Computed values

compound; symmetry; case; functional; result
AgCl6Cu5; #156; ε_[11-20] = -1.5%, uniaxial; GFN1-xTB (tight binding); theoretical band gap E_g 1.43 eV
zirconium orthosilicate; #113; -; MACE-MPA-0 (machine-learned potential); single-crystal elastic constant C44 116.8 GPa
ordered ZnSe0.5S0.25Te0.25; #6; -; PBEsol; volume per atom 22.8 A^3/atom
Al3AsInN3; #156; ε_biax = +3% in the (0001) plane; PBE+D3(BJ); theoretical band gap E_g 0.00 eV